Computed values

We ran DFT-PBE on a (111)-oriented Cu3Au-type MnPt3 surface (8.9 Å thick film) and found that its magnetic moment per atom is 1.07 Bohr magnetons per atom.
We ran DFT (r2SCAN) on a (0001)-oriented Fe3Sn surface [P63/mmc] (6.4 Å thick film) and found that its magnetic moment per atom is 1.93 Bohr magnetons per atom.
When a (100)-oriented ZrCoH3 surface [Cmcm] (3.5 Å thick film) is calculated with DFT-PBE, the magnetic moment per atom is 0.25 Bohr magnetons per atom.
We ran DFT (r2SCAN) on a slab cut parallel to the (0001) plane of Ni (approximately 8 Å thick, with Pd on the outermost Ni sites) and found that its magnetic moment per atom is 0.45 Bohr magnetons per atom.
When a (110)-oriented Cr3Si surface [Fm-3m] (4.0 Å thick film) is calculated with DFT-PBE (remark: doubtful), the magnetic moment per atom is 0.51 Bohr magnetons per atom.
We ran optB86b-vdW on MoFe2B4 [Immm] and found that its magnetic moment per atom is 0.19 Bohr magnetons per atom.
When a (001)-oriented MnFe2CoNi2 surface [P2/m] (6.1 Å thick film) is calculated with DFT-PBE, the magnetic moment per atom is 2.05 Bohr magnetons per atom.
We ran DFT (r2SCAN) on a slab cut parallel to the (100) plane of RuCoSi2 (approximately 9 Å thick, with Pt on the outermost Ru sites) and found that its magnetic moment per atom is 0.24 Bohr magnetons per atom.
We ran LDA (VWN) on a (111)-oriented bcc Fe surface (12.2 Å thick film) and found that its magnetic moment per atom is 2.32 Bohr magnetons per atom.
We ran DFT (r2SCAN) on a (100)-oriented FeNi2 surface [I4/mmm] (3.8 Å thick film) and found that its magnetic moment per atom is 1.57 Bohr magnetons per atom.
We ran DFT (r2SCAN) on PtRh2Co3 [P1] and found that its magnetic moment per atom is 1.40 Bohr magnetons per atom.
We ran DFT-PBE on a (010)-oriented CrTaO4 surface [Cmmm] (9.8 Å thick film) and found that its magnetic moment per atom is 0.50 Bohr magnetons per atom.
When a free-standing 2D crystal of tolbachite (CuCl2) (1 layer thick) is calculated with PBE+D4, the magnetic moment per atom is 0.33 Bohr magnetons per atom.
When a (110)-oriented V2MnCo surface [P4/mmm] (4.0 Å thick film) is calculated with vdW-DF-cx, the magnetic moment per atom is 0.00 Bohr magnetons per atom.
When VCrP2Se8 [C2] is calculated with DFT (LDA), the magnetic moment per atom is 0.39 Bohr magnetons per atom.
We ran DFT-PBE on a (001)-oriented MoCrSiGe surface [P21] (14.5 Å thick film) and found that its magnetic moment per atom is 0.32 Bohr magnetons per atom.